## Cs$_{2}$KOI (P4/mmm, no. 123)
LDA results
E$_{form}$: -1.7 eV atom⁻¹

## LaTlO$_{3}$ (P6$_{3}$/mmc, no. 194)
GGA-PBEsol results
E$_{form}$: -2.1 eV atom⁻¹